Sc4SbAs3O12 (space group No. 160) was studied in MS2 (remark: doubtful: it includes the strain energy of another functional's geometry), where its ΔH_mix relative to ScAsO3 (R3m) and ScSbO3 (R3m) equals 2.128 meV atom⁻¹.